Calculated properties

- bilayer of WSSe (S-W-Se from the bottom) on MoSe2 with its upper layer shifted 5/12 of the cell's long diagonal from AbA AcA stacking, sites lettered from the bottom, anions in capitals, strained to a common lattice, AbA BaB is at 1/3: r2SCAN+rVV10 (remark: not checked against measurements) energy relative to AbA BaB stacking 9.71 meV per unit cell, interlayer spacing between the facing atomic planes 3.240 Å, electrostatic potential step (vacuum above minus below) 670.5 mV
- antiparallel bilayer of MoS2 in AbA AcA stacking, sites labeled bottom to top, uppercase for anions and lowercase for cations: r2SCAN+rVV10 (remark: not checked against measurements) energy relative to AbA BaB stacking 67.89 meV per unit cell, interlayer spacing between the facing atomic planes 3.685 Å